Calculated properties

* RuNiAl$_{3}$ in I4mm, neutral Ru antisite on the Ni site, 25-atom supercell: PBE N(E) within ~0.4 eV of E$_{F}$ 0.320 states/eV per atom
* InSnPBr in R3m: PBEsol N(E) within ~0.4 eV of E$_{F}$ 0.376 states/eV per atom